Simulation summary

We ran r2SCAN with HSE06 band edges on In on Si(110) and found that its n-SBH is 0.71 eV and its p-SBH is 0.41 eV. Measurements on In on Si find a Schottky barrier for electrons of 0.66 eV (n-type Si, electrochemically deposited polycrystalline metal, I-V).
When the NbN/Cd2SeTe(001) metal-semiconductor junction is calculated with r2SCAN with HSE06 band edges (remark: this method failed a lab check: a barrier's change between two contacts on one III–V crystal; this method failed a lab check: a barrier's change between two nitrides or other such compounds on Si or Ge), the n-SBH is 0.21 eV and the p-SBH is 0.88 eV.
When the Ba/AlN(000-1) metal-semiconductor junction is calculated with r2SCAN with HSE06 band edges (remark: this method failed its lab check), the n-SBH is 3.45 eV and the p-SBH is 2.15 eV.
We ran r2SCAN with HSE06 band edges on the Ti2Ga3/β-Ga2O3(001) metal-semiconductor junction (remark: this method failed its lab check) and found that its n-SBH is 0.00 eV and its p-SBH is 4.18 eV.
We ran r2SCAN with HSE06 band edges on the Pd/InGaAs2(110) metal-semiconductor junction (remark: this method failed a lab check: a barrier's change between two contacts on one III–V crystal; this method failed a lab check: a barrier's change between two nitrides or other such compounds on Si or Ge) and found that its n-SBH is 0.07 eV and its p-SBH is 0.45 eV.
We ran r2SCAN with HSE06 band edges on LaSi2 on ZnSe(001) (remark: this method failed a lab check: a barrier's change between two contacts on one III–V crystal; this method failed a lab check: a barrier's change between two nitrides or other such compounds on Si or Ge) and found that its n-SBH is 0.49 eV and its p-SBH is 1.80 eV.
We ran r2SCAN+rVV10 with HSE06 band edges on ScNi2(110)/cubic LaAlO3(110) (remark: this method failed a lab check: a barrier's change between two metals on one substrate) and found that its n-SBH is 0.86 eV and its p-SBH is 4.01 eV.
We ran r2SCAN+rVV10 with HSE06 band edges on Mg(0001)/Sb2S3(100) (remark: this method failed a lab check: a barrier's change between two metals on one substrate) and found that its n-SBH is 0.48 eV and its p-SBH is 1.31 eV.
We ran r2SCAN+rVV10 with HSE06 band edges on the Ca(111)/AlN(11−20) interface and found that its n-SBH is 2.68 eV.
When MnSb(10-10)/AlInP2(100) [zincblende (110)] is calculated with r2SCAN+rVV10 with HSE06 band edges (remark: this method failed a lab check: a barrier's change between two metals on one substrate), the n-SBH is 0.98 eV and the p-SBH is 1.21 eV.
When FeGe on ZnO(10-10) is calculated with r2SCAN with HSE06 band edges (remark: this method failed its lab check), the n-SBH is 0.02 eV and the p-SBH is 2.48 eV.
We ran r2SCAN+rVV10 with HSE06 band edges on MoP(0001)/SnWO4(010) (remark: this method failed a lab check: a barrier's change between two metals on one substrate) and found that its n-SBH is 0.11 eV and its p-SBH is 1.67 eV.
We ran r2SCAN+rVV10 with HSE06 band edges on ZrH2(101)/CuGaSe2(101) (remark: this method failed a lab check: a barrier's change between two metals on one substrate) and found that its n-SBH is 0.42 eV and its p-SBH is 0.95 eV.
When the ZrNi2Ga/Si(110) metal-semiconductor junction is calculated with r2SCAN with HSE06 band edges (remark: this method failed its lab check), the n-SBH is 0.35 eV and the p-SBH is 0.77 eV.
We ran r2SCAN with HSE06 band edges on Tl on CdS(0001) (remark: this method failed a lab check: a barrier's change between two contacts on one III–V crystal; this method failed a lab check: a barrier's change between two nitrides or other such compounds on Si or Ge) and found that its n-SBH is -0.49 eV and its p-SBH is 2.65 eV.
When amorphous Si0.9Lu0.1O1.95 on Si is calculated with r2SCAN with hybrid band edges (remark: a learned potential made the glass; this method failed its lab check), the conduction band discontinuity (Si0.9Lu0.1O1.95 minus Si) is 2.852 eV and the valence band discontinuity (barrier for holes from Si into Si0.9Lu0.1O1.95) is 4.941 eV.
When the MoB/Ge(111) metal-semiconductor junction is calculated with r2SCAN with HSE06 band edges (remark: this method failed its lab check), the n-SBH is 0.67 eV and the p-SBH is -0.02 eV.
We ran r2SCAN+rVV10 with HSE06 band edges on the Ru(0001)/HfSiO4(100) interface and found that its n-SBH is 2.98 eV.
When P63/mmc Hf(10-11) on F-43m GaAs(110) is calculated with r2SCAN+rVV10 with HSE06 band edges (remark: this method failed a lab check: a barrier's change between two metals on one substrate), the n-SBH is 0.42 eV and the p-SBH is 0.89 eV. Measurements on Hf on GaAs find a Schottky barrier for electrons of 0.72 eV (300 K, n-type, chemically etched surface, photoresponse) and a Schottky barrier for holes of 0.68 eV (300 K, p-type, chemically etched surface, orientation unknown, photoresponse).
When TiC(100)/Sr4P2O(001) is calculated with r2SCAN+rVV10 with HSE06 band edges (remark: this method failed a lab check: a barrier's change between two metals on one substrate), the n-SBH is 1.37 eV and the p-SBH is 0.53 eV.
We ran r2SCAN with HSE06 band edges on the PtIn2/AlN(0001) metal-semiconductor junction (remark: this method failed its lab check) and found that its n-SBH is 2.54 eV and its p-SBH is 3.07 eV.
When Ir(111)/cubic CdS(111)A is calculated with r2SCAN+rVV10 with HSE06 band edges (remark: this method failed a lab check: a barrier's change between two metals on one substrate), the n-SBH is 1.10 eV and the p-SBH is 1.01 eV.
We ran r2SCAN+rVV10 with HSE06 band edges on Ra(100)/Ba4As2O(001) (remark: this method failed a lab check: a barrier's change between two metals on one substrate) and found that its n-SBH is -0.38 eV and its p-SBH is 1.51 eV.
We ran r2SCAN+rVV10 with HSE06 band edges on monolayer TiS3 on Cr(100) (remark: the sheet didn't stay whole; this method failed a lab check: a barrier's change between two contacts, against spectra) and found that its n-SBH is 0.01 eV and its p-SBH is 1.105 eV.